[r²SCAN] PuB4 (plutonium tetraboride) in P4/mbm: states at the Fermi level = 0.30 per eV per atom
[r²SCAN+rVV10] RhCuK2Br6 in Fm-3m: volume = 26.4 Å³/atom
[r²SCAN+rVV10] ZrMn2Na3Te6 in C2/m: computed band gap with spin-orbit coupling = 0.00 eV
[r²SCAN] ordered Y2Mg0.5Zn0.5Al in R-3m: volume = 24.0 Å³/atom
[r²SCAN+rVV10 shifted to the HSE06 gap] Li3BiBr6 in C2: refractive index at long wavelengths = 2.07, electronic permittivity = 4.30, refractive index at 589 nm = 2.16, birefringence at long wavelengths = 0.047, birefringence at 589 nm = 0.054, Abbe number = 16
[r²SCAN+rVV10] Ca4Pt in Cmce: width of hyperbolic range = 0.00 eV, mean interband ε2 from 800 to 2500 nm = 37
[r²SCAN+rVV10] Pu3MnNa4Se8 in R-3m: electrons per atom (filled shells, Mn 3d) = 5.3, band centre from the Fermi level (filled shells, Mn 3d) = -3.23 eV, electrons per atom (filled shells, Pu 6d) = 2.2, electrons per atom (filled shells, Pu 5f) = 5.2, band centre from the Fermi level (filled shells, Pu 5f) = -1.27 eV, electrons per atom (filled shells, Se 4p) = 4.7
[r²SCAN+U] FePd2F8 in C2/m: elastic constant (C46) = 1.9 GPa
[r²SCAN] Ba2ZnTaO6 in Fm-3m: interband ε2 (0.5 eV) = 13, interband ε2 (0.75 eV) = 4.7, interband ε2 (1 eV) = 1.7, interband ε2 (1.25 eV) = 2.1, interband ε2 (1.5 eV) = 1.1, interband ε2 (2 eV) = 0.12
[r²SCAN+rVV10] AgTe3 in Im-3m: wavelength (dip in reflectance) = 420 nm, reflectance (dip in reflectance) = 18 %
[r²SCAN] Nb3Cl7 in Cmce: electron mass (along c) = 14 m_e, electron mass (along b) = 14 m_e, electron mass (along a) = 36 m_e
[HSE] Ca3Mn2Cu2Sb4 in P-3m1: computed band gap = 0.40 eV